Calculated properties

When Mn₆PtNi (P4/mmm, #123) is calculated with LDA, the density of states within about 0.2 eV of the Fermi level is 1.361 states/eV per atom, the spin polarisation near the Fermi level is 7.45 % and the largest spin moment on one atom is 0.441 μB. We ran rev-vdW-DF2 on PtReTe₄ (P2/m, #10) and found that its density of states within about 0.2 eV of the Fermi level is 0.670 states/eV per atom, its spin polarisation near the Fermi level is 9.59 % and its largest spin moment on one atom is 0.569 μB. We ran GGA-PBEsol on ZrTaNb₂N₄ (P3m1, #156) and found that its density of states within about 0.2 eV of the Fermi level is 0.204 states/eV per atom. We ran GGA-PBE on RuCo₂Si₃ (P4/mmm, #123) and found that its density of states within about 0.2 eV of the Fermi level is 0.514 states/eV per atom. When AsTe (Fm-3m, #225) is calculated with PBE+D3 (remark: doubtful), the density of states within about 0.2 eV of the Fermi level is 0.556 states/eV per atom and the mean Fermi velocity is 14.56 10⁵ m/s. We ran vdW-DF-C09 on Cd5Ga3 (Pmmm) (+3% biaxial strain in the (010) plane) and found that its density of states within about 0.2 eV of the Fermi level is 0.347 states/eV per atom. When TaGe₂ (I4/mmm, #139) (+2% strain applied along the [100] axis) is calculated with GGA-PBEsol, the density of states within about 0.2 eV of the Fermi level is 0.269 states/eV per atom, the mean Fermi velocity is 7.965 10⁵ m/s, the energy relative to the unstrained cell is 4.021 meV/atom and the uniaxial stress, positive in tension is 3.937 GPa. When AuBr (Fm-3m, #225) is calculated with revPBE+D3(BJ), the density of states within about 0.2 eV of the Fermi level is 0.404 states/eV per atom and the mean Fermi velocity is 4.694 10⁵ m/s. When Ni2Au3Al3 (P4mm) is calculated with GGA-PBE, the density of states within about 0.2 eV of the Fermi level is 0.372 states/eV per atom. When WMoN2Cl2 (P-6m2) is calculated with r²SCAN+rVV10, the density of states within about 0.2 eV of the Fermi level is 0.677 states/eV per atom. When δ-WN is calculated with PW91, the density of states within about 0.2 eV of the Fermi level is 0.519 states/eV per atom and the mean Fermi velocity is 7.013 10⁵ m/s. We ran LDA on TaNbC2 (R-3m) and found that its density of states within about 0.2 eV of the Fermi level is 0.325 states/eV per atom and its mean Fermi velocity is 7.621 10⁵ m/s. We ran r²SCAN+rVV10 on B2 MgAg and found that its density of states within about 0.2 eV of the Fermi level is 0.266 states/eV per atom and its mean Fermi velocity is 13.29 10⁵ m/s. When GeTaCSn (Pmm2, #25) (P = 4.5 GPa) is calculated with rev-vdW-DF2, the density of states within about 0.2 eV of the Fermi level is 0.534 states/eV per atom and the mean Fermi velocity is 4.869 10⁵ m/s. When Ti₂InC MAX phase ((11-20)-plane biaxial strain: +1.5%) is calculated with GGA-PBE, the density of states within about 0.2 eV of the Fermi level is 0.314 states/eV per atom. We ran GGA-PBEsol on Cu₃Al₄ (C2/m, #12) and found that its density of states within about 0.2 eV of the Fermi level is 0.295 states/eV per atom. When Zr₄CSb₄ (I4/mmm, #139) is calculated with GGA-PBEsol, the density of states within about 0.2 eV of the Fermi level is 0.808 states/eV per atom. When ZrW₃Si₄ (Pmm2, #25) is calculated with GGA-PBEsol (remark: doubtful), the density of states within about 0.2 eV of the Fermi level is 0.432 states/eV per atom. When Hf₅Te₄ (I4/m, #87) is calculated with GGA-PBEsol, the density of states within about 0.2 eV of the Fermi level is 0.517 states/eV per atom. When alpha-TiO (C2/m, #12) is calculated with GFN1-xTB (tight binding) (remark: doubtful: it relaxed to a cell whose proportions differ from the given one's by over 8%), the density of states within about 0.2 eV of the Fermi level is 1.278 states/eV per atom. We ran GGA-PBEsol on Fe2CoNi (I-4m2) (-2.4% uniaxial strain along [110]) and found that its density of states within about 0.2 eV of the Fermi level is 0.877 states/eV per atom, its mean Fermi velocity is 2.918 10⁵ m/s, its spin polarisation near the Fermi level is -41.78 %, its largest spin moment on one atom is 2.505 μB, its energy relative to the unstrained cell is 5.922 meV/atom and its uniaxial stress, positive in tension is -7.416 GPa. We ran GGA-PBEsol on InSbSe3 (R3m) (at 8 GPa) and found that its density of states within about 0.2 eV of the Fermi level is 0.363 states/eV per atom. We ran r²SCAN on VW₃ (Cmmm, #65) ((010)-plane biaxial strain: +2.4%) and found that its density of states within about 0.2 eV of the Fermi level is 0.464 states/eV per atom, its mean Fermi velocity is 5.912 10⁵ m/s and its mean in-plane stress, positive in tension is 9.717 GPa. We ran MS2 on TiS₂ (P-3m1, #164) and found that its density of states within about 0.2 eV of the Fermi level is 0.085 states/eV per atom.